Crystal	System	Method	Highest harmonic frequency [cm⁻¹]
[Ni(C2H3N3)(H2O)5]²⁺(aq)	octahedral, triplet, ligand bound by 1 ring N, protonated at ring N; ligand, in any protonation state: 1,2,4-triazole	B3LYP-D4/C-PCM with no outer waters	3822